DFT results

formula  space group  case  functional  remark  result  expt.
In2GaP2Bi  P3m1  -0.5% biaxial strain in the (0001) plane  SevenNet-l3i5 (machine-learned potential)  -  volume 28.2 Å³/atom  -
BaPbSn2O6 (barium lead tin oxide)  Pmm2  at 4 GPa  CHGNet 0.3.0 (machine-learned potential)  -  volume 14.1 Å³/atom  -
K2Na2OBr2  I4/mmm  -  HSE06@PBE  -  theoretical band gap 2.68 eV  -
SrCaNb2O6 (strontium calcium niobium oxide)  I-42m  -  SevenNet-0 (machine-learned potential)  -  lowest optical phonon at the zone centre (negative if imaginary) -80.98 cm⁻¹  -
wurtzite copper(I) chloride  P63mc  +1.6% uniaxial strain along [1-100]  revPBE  -  theoretical band gap 0.96 eV  unstrained CuCl (zincblende, F-43m): band gap 3.4 eV
SrCaSn2O6 (strontium calcium tin oxide)  P4/mmm  -  rigid-ion Morse (force field)  -  lowest optical phonon at the zone centre (negative if imaginary) -36.21 cm⁻¹  -
Sr2CaHf2O7 (strontium calcium hafnium oxide)  I4mm  -  SevenNet-0 (machine-learned potential)  -  volume 14.7 Å³/atom  -
Ga5P2As3  R3m  -  GFN1-xTB (tight binding)  -  volume 23.3 Å³/atom  -
beta-germanium nitride  -  +1.2% uniaxial strain along [1-100]  MACE-MPA-0+D3(BJ) (machine-learned potential)  -  volume 12.5 Å³/atom  -
NbTe2 (niobium ditelluride)  -  2D sheet  DFT (PBE)  -  mean distance to the nearest neighbour 2.817 Å; height between the outermost atoms 3.687 Å; lattice constant a 3.690 Å; mean distance from the Nb site to its 6 nearest neighbours 2.817 Å  -
PtCo3SnS2 (platinum cobalt tin sulfide)  R-3m  -1.6% uniaxial strain along [0001]  DFT (PBEsol)  -  lattice constant a 5.204 Å; lattice constant c 12.90 Å; density 9.134 g/cm³; mean distance to the nearest neighbour 2.268 Å; shortest distance from Co to its first shell of neighbours 2.130 Å; longest distance from Co to its first shell of neighbours 2.130 Å  -
Mo4SeTe7  Pm  -  rev-vdW-DF2  -  volume 24.8 Å³/atom  -
Cu3VSe2S2  Cmm2  +2.4% biaxial strain in the (010) plane  PET-OMAD-S+D3(BJ) (machine-learned potential)  -  energy relative to the unstrained cell 5.568 meV/atom; mean in-plane stress, positive in tension 1.964 GPa  -
TlLuS2 (thallium lutetium sulfide)  R-3m  -  DFT (PBEsol)  -  density 7.680 g/cm³; mean distance to the nearest neighbour 2.791 Å; lattice constant a 3.871 Å; lattice constant c 22.17 Å; mean distance from the Lu site to its 6 nearest neighbours 2.667 Å  a = 3.98, c = 22.59 Å (alpha-NaFeO2 type)
Zr-Ti-Sn-Al compound Zr3TiSnAl3  Pm  -  DFT (PBE)  -  density 5.591 g/cm³; mean distance to the nearest neighbour 2.916 Å; lattice constant a 6.040 Å; lattice constant b 3.028 Å; lattice constant c 8.463 Å; β of the conventional cell 90.19 °  -
ScAl5N6  R3  +3% biaxial strain in the (11-20) plane  DFT (PBEsol)  -  theoretical smallest direct gap 3.921 eV  -
Ag2SiO3 (silver metasilicate)  Cmcm  -  DFT (PBEsol)  -  formation energy -1.42 eV/atom  -
Na4Mg2SeS3  Amm2  -  DFT (PBEsol)  -  theoretical band gap 2.38 eV  -
LiBeAs (lithium beryllium arsenide)  P4/nmm  +2.25% biaxial strain in the (110) plane  DFT (PBE)  -  strain normal to the (110) plane -2.144 %  -
alpha-tin monoxide  P4/nmm  -  r2SCAN+rVV10  without LO-TO splitting  highest zone-center phonon frequency 480 cm-1  -
TiNb2Si6  C222  -  PET-OMat-S (machine-learned potential)  -  lowest optical phonon at the zone centre (negative if imaginary) 134.3 cm⁻¹  -
Cs2RbInF6 (cesium rubidium indium fluoride)  Fm-3m  -  DFT (PBE)  -  volume 22.4 Å³/atom  -
Zn6S3SeTe2  Pmm2  -  DFT-LDA  -  hole mass (harmonic mean over directions) 0.242 m_e  -
cubic aluminum nitride  F-43m  +1.6% biaxial strain in the (110) plane, other dimensions held  GW (G0W0 from PBE)  -  theoretical band gap 4.57 eV  unstrained AlN (zincblende, F-43m): band gap 5.4 eV (indirect)